compound  system  theory  remark  formation energy at the Fermi energy of the electrode, using the O2 molecule as the chemical potential reference [eV]  E(O in the electrode on an inner N site, that N displaced towards or into the interface) − E(O at this site) [eV]  ΔE(O at this site + existing V_N in electrode → O on the N site), negative if downhill [eV]  energy cost of taking O from this site to the nearer interface (negative = energy gain) [eV]
V_O defect in the TiN(001)–m-HfO2(010)–TiN(001) sandwich  2.0 Å from the electrode's outer plane at interface 1, at a site bonded to 3 Hf + 1 Ti, 9.4×10¹³ per cm²  HSE06  one site in one model; not checked against measurements  5.55  5.92  1.54  -0.30